First-principles data

At the r²SCAN level, diffusion of the Si self-interstitial along the (113) twin boundary in C54 TiSi2 (with a the shortest axis and c the longest) (remark: not checked against measurements; may depend on the cell's width) shows a ΔE_seg (reference: same defect in bulk TiSi2, negative = segregation favored) of -1.97 eV.